DFT results

formula; symmetry; expt.; method; result
Na2Mg2AsP; P4mm; -; r²SCAN shifted to the HSE06 gap; "refractive index at long wavelengths 2.60; electronic permittivity 6.75; refractive index at 589 nm 2.99; birefringence at long wavelengths 0.061; birefringence at 589 nm 0.200; onset of direct absorption at 1 per μm 2.10 eV"
Cs4CeY3Se8; R-3m; -; r²SCAN+rVV10 shifted to the HSE06 gap; "refractive index at long wavelengths 2.09; electronic permittivity 4.39; refractive index at 589 nm 2.16; birefringence at long wavelengths 0.053; birefringence at 589 nm 0.064; onset of direct absorption at 1 per μm 4.68 eV"
C18H12Br2; No. 14; -; r²SCAN+rVV10 shifted to the HSE06 gap; "refractive index at long wavelengths 2.07; electronic permittivity 4.29; refractive index at 589 nm 2.37; birefringence at long wavelengths 0.160; birefringence at 589 nm 0.433; onset of direct absorption at 1 per μm 2.23 eV"
Dy4B4O11F2; No. 15; -; r²SCAN shifted to the HSE06 gap; "refractive index at long wavelengths 1.82; electronic permittivity 3.30; refractive index at 589 nm 1.84; birefringence at long wavelengths 0.034; birefringence at 589 nm 0.035; Abbe number 69"
layered perovskite calcium pyroniobate; No. 4; refractive index 2.17 (single crystal, greatest principal value); r²SCAN shifted to the HSE06 gap; "refractive index at long wavelengths 2.09; electronic permittivity 4.36; refractive index at 589 nm 2.14; birefringence at long wavelengths 0.061; birefringence at 589 nm 0.066; Abbe number 28"
BaPd(PO4)2; No. 12; -; r²SCAN shifted to the HSE06 gap; "refractive index at long wavelengths 2.00; electronic permittivity 3.98; refractive index at 589 nm 2.10; birefringence at long wavelengths 0.112; birefringence at 589 nm 0.147; Abbe number 11"
Sr2La3PaN6; C2/m; -; r²SCAN shifted to the HSE06 gap; "refractive index at long wavelengths 2.64; electronic permittivity 6.96; refractive index at 589 nm 3.09; birefringence at long wavelengths 0.083; birefringence at 589 nm 0.354; onset of direct absorption at 1 per μm 1.86 eV"
SrCaTi2N4; P4mm; -; r²SCAN shifted to the HSE06 gap; "refractive index at long wavelengths 2.60; electronic permittivity 6.76; refractive index at 589 nm 2.93; birefringence at long wavelengths 0.075; birefringence at 589 nm 0.177; onset of direct absorption at 1 per μm 1.94 eV"
radium lanthanum platinum oxide RaLa2PtO5; No. 127; -; r²SCAN shifted to the HSE06 gap; "refractive index at long wavelengths 2.22; electronic permittivity 4.95; refractive index at 589 nm 2.29; birefringence at long wavelengths 0.037; birefringence at 589 nm 0.047; Abbe number 25"
PdPTe; No. 60; -; r²SCAN+rVV10 shifted to the HSE06 gap; "refractive index at long wavelengths 3.95; electronic permittivity 15.6; refractive index at 589 nm 4.92; birefringence at long wavelengths 0.563; birefringence at 589 nm 2.168; onset of direct absorption at 1 per μm 1.28 eV"
AuClF2; No. 52; -; r²SCAN+rVV10 shifted to the HSE06 gap; "refractive index at long wavelengths 2.02; electronic permittivity 4.08; refractive index at 589 nm 2.10; birefringence at long wavelengths 0.291; birefringence at 589 nm 0.335; Abbe number 16"
Ag10Ge3S11; No. 2; -; r²SCAN shifted to the HSE06 gap; "refractive index at long wavelengths 2.60; electronic permittivity 6.76; refractive index at 589 nm 2.83; birefringence at long wavelengths 0.056; birefringence at 589 nm 0.046; onset of direct absorption at 1 per μm 2.41 eV"
rubidium barium uranium sulfide RbBa2US5; No. 71; -; r²SCAN+rVV10 shifted to the HSE06 gap; "refractive index at long wavelengths 2.21; electronic permittivity 4.90; refractive index at 589 nm 2.40; birefringence at long wavelengths 0.108; birefringence at 589 nm 0.115; onset of direct absorption at 1 per μm 2.45 eV"
BiMg2O2(PO4); Cmcm; -; r²SCAN shifted to the HSE06 gap + spin-orbit coupling; "refractive index at long wavelengths 1.85; electronic permittivity 3.40; refractive index at 589 nm 1.88; birefringence at long wavelengths 0.085; birefringence at 589 nm 0.099; Abbe number 33"
CsCrBr3 (cesium chromium tribromide); No. 15; -; r²SCAN+U+rVV10 shifted to the HSE06 gap; "refractive index at long wavelengths 1.83; electronic permittivity 3.34; refractive index at 589 nm 1.87; birefringence at long wavelengths 0.039; birefringence at 589 nm 0.043; Abbe number 22"
cesium sodium copper oxide CsNa2CuO2; No. 139; -; r²SCAN shifted to the HSE06 gap; "refractive index at long wavelengths 1.86; electronic permittivity 3.46; refractive index at 589 nm 1.92; birefringence at long wavelengths 0.007; birefringence at 589 nm 0.006; Abbe number 21"
lithium copper telluride Li3CuTe2; No. 72; -; r²SCAN shifted to the HSE06 gap; "refractive index at long wavelengths 2.55; electronic permittivity 6.48; refractive index at 589 nm 2.77; birefringence at long wavelengths 0.048; birefringence at 589 nm 0.067; Abbe number 8.4"
magnesium rhodium fluoride MgRhF6; No. 148; -; r²SCAN shifted to the HSE06 gap; "refractive index at long wavelengths 1.72; electronic permittivity 2.96; refractive index at 589 nm 1.93; birefringence at long wavelengths 0.055; birefringence at 589 nm 0.204; onset of direct absorption at 1 per μm 2.32 eV"
Cs2TaBr4F2; No. 12; -; r²SCAN+rVV10 shifted to the HSE06 gap; "refractive index at long wavelengths 1.75; electronic permittivity 3.06; refractive index at 589 nm 1.79; birefringence at long wavelengths 0.117; birefringence at 589 nm 0.146; onset of direct absorption at 1 per μm 2.79 eV"
Sr3LaV2O8; Amm2; -; r²SCAN+U shifted to the HSE06 gap; "refractive index at long wavelengths 2.45; electronic permittivity 6.02; birefringence at long wavelengths 0.513; birefringence at 589 nm 1.129; onset of direct absorption at 1 per μm 1.76 eV; calculated onset above band gap 0.00 eV"
strontium rhodium fluoride SrRhF6; No. 225; -; r²SCAN shifted to the HSE06 gap; "refractive index at long wavelengths 1.48; electronic permittivity 2.19; refractive index at 589 nm 1.50; onset of direct absorption at 1 per μm 3.55 eV; calculated onset above band gap 1.21 eV; onset of direct absorption at 10 per μm 3.59 eV"
gadolinium bismuth telluride GdBiTe3; No. 160; -; r²SCAN+rVV10 shifted to the HSE06 gap; "refractive index at long wavelengths 3.72; electronic permittivity 13.8; refractive index at 589 nm 4.78; birefringence at long wavelengths 0.177; birefringence at 589 nm 0.278; onset of direct absorption at 1 per μm 1.42 eV"
C14H10BrN3O3S; P-1; -; r²SCAN+rVV10 shifted to the HSE06 gap; "refractive index at long wavelengths 1.88; electronic permittivity 3.55; refractive index at 589 nm 1.97; birefringence at long wavelengths 0.446; birefringence at 589 nm 0.529; onset of direct absorption at 1 per μm 2.73 eV"
UHBr2; No. 160; -; r²SCAN+rVV10 shifted to the HSE06 gap; "refractive index at long wavelengths 2.17; electronic permittivity 4.72; refractive index at 589 nm 2.39; birefringence at long wavelengths 0.174; birefringence at 589 nm 0.357; onset of direct absorption at 1 per μm 2.26 eV"